Calculations on the recoil ejection of MgF4 from the surface of F-modified MgO(100) (O → 2 F, 2.8 per nm²), initially bare (kick along the outward normal to the group MgF4 as a whole with ligands that it shared with its neighbours, which has 4 F-Mg bonds to the surface and whose Mg is outermost, 1.41 nm² cell at 0 K) with r²SCAN+rVV10 on r²SCAN geometries (remark: not checked against measurements) yield a frozen-atom removal energy (to take neutral MgF4 far away with every atom frozen) of 16.67 eV.
Calculations on the recoil ejection of H from the surface of Si(110), with one H on each top Si atom, then modified (added H: 6.4 per nm²) (kick along the outward normal to the H atom, which has 1 H-Si bond to the surface and is outermost, 1.25 nm² cell at 0 K) with PBEsol on r²SCAN geometries (remark: the same calculation in r2SCAN missed its lab check on differences between elements' cohesive energies) yield a frozen-atom removal energy (to take neutral H far away with every atom frozen) of 3.86 eV.
With PBEsol on r²SCAN geometries, we obtain for the recoil ejection of F from the surface of initially clean Ge(100)-p(2×2) (asymmetric dimers) with 4.7 F/nm² added (PKA: outermost F with 1 F–Ge bond to the surface, direction: outward normal, cell: 1.28 nm², temperature: 0 K) (remark: the same calculation in r2SCAN missed its lab check on differences between elements' cohesive energies) a frozen-atom removal energy (to take neutral F far away with every atom frozen) of 5.07 eV.
With r²SCAN+rVV10 on r²SCAN geometries, we obtain for the recoil ejection of H from the surface of Si0.5Ge0.5(100)-(2×1), with one H on each dimer atom, then modified (added HCl: 4.9 per nm²) (kick along the outward normal to the H atom, which has 1 H-Ge bond to the surface and lies 1.98 Å below the highest atom, 1.22 nm² cell at 0 K) (remark: not checked against measurements) a frozen-atom removal energy (to take neutral H far away with every atom frozen) of 3.27 eV.